DFT results

| formula | symmetry | case | theory | remark | result |
|---|---|---|---|---|---|
| Pb5CdSeTe5 | P3m1 | -0.8% biaxial strain in the (0001) plane | HSE06 | - | V/N 32 Å3/atom |
| C4H15B11Br6Ge | P-1 | - | r2SCAN+D3(BJ) | doubtful | hole effective mass (harmonic mean over directions) 2.342 m0 |